Computed values

hexagonal NiAuIn (space group P6_3/mmc, No. 194) / GGA-PBE / cell parameter a: 4.607 Å / lattice constant c: 5.643 Å / ρ_calc: 11.86 g/cc / mean nearest-neighbour (NN) spacing: 2.714 Å
hexagonal Co2PBr (space group P-6m2, No. 187), (0001) plane strained biaxially by -1.5% / GGA-PBE / cell parameter a: 3.211 Å / lattice constant c: 6.365 Å / ρ_calc: 6.685 g/cc / mean nearest-neighbour (NN) spacing: 2.339 Å / minimum first-shell distance around Br: 2.700 Å / first-shell Br bond distance (max.): 2.700 Å
AlB2-type ScB2 / r²SCAN / cell parameter a: 3.146 Å / lattice constant c: 3.535 Å / ρ_calc: 3.649 g/cc / mean nearest-neighbour (NN) spacing: 2.056 Å; vs observed: a = 3.148 Å (AlB2 type, X-ray powder diffraction), density = 3.67 g/cm³ (hexagonal)
orthorhombic CoGaF5 (space group Cmcm, No. 63) / PBE+U / cell parameter a: 3.730 Å / length of lattice vector b: 10.04 Å / lattice constant c: 9.691 Å
10H-ZnS, +3% uniaxial strain parallel to [0001] / GGA-PBE / cell parameter a: 3.824 Å / lattice constant c: 32.39 Å / ρ_calc: 3.945 g/cc / mean nearest-neighbour (NN) spacing: 2.364 Å / minimum first-shell distance around S: 2.363 Å / first-shell S bond distance (max.): 2.398 Å; vs observed: unstrained ZnS (phase not stated): density = 4.09 g/cm³ (Irtran 2); unstrained ZnS (wurtzite 10H, P63mc): a = 3.824, c = 31.2 Å
GeSe, freestanding sheet, uniaxial strain ε_xx = +3%, x ∥ shortest lattice vector / GGA-PBEsol / cell parameter a: 4.062 Å / length of lattice vector b: 3.989 Å / mean nearest-neighbour (NN) spacing: 2.492 Å / thickness t measured between outermost atomic centres: 2.639 Å / minimum first-shell distance around Se: 2.492 Å / first-shell Se bond distance (max.): 2.704 Å
trigonal HfZrTiN3 (space group P3m1, No. 156), (0001) plane strained biaxially by +2.4% / r²SCAN / cell parameter a: 3.233 Å / lattice constant c: 7.549 Å / ρ_calc: 8.736 g/cc / mean nearest-neighbour (NN) spacing: 2.224 Å / minimum first-shell distance around N: 2.181 Å / first-shell N bond distance (max.): 2.334 Å
Rb2Zn3GeAs4 (space group C222), -2% biaxial strain in the (001) plane / GGA-PBEsol / cell parameter a: 5.641 Å / length of lattice vector b: 14.26 Å / lattice constant c: 5.843 Å / ρ_calc: 5.223 g/cc / mean nearest-neighbour (NN) spacing: 2.708 Å / minimum first-shell distance around Zn: 2.541 Å